First-principles data

formula  symmetry  case  functional  remark  pairwise interaction energy ΔE$_{int}$ (positive = repulsive) [eV]
Mo$_4$S$_2$AsTe$_5$  P3m1  pair in the far arrangement  PET-OMat-S (machine-learned potential)  doubtful: it includes the strain energy of another functional's geometry  0.102
Tl6SeI5  P1  middle pair  rVV10  -  -0.602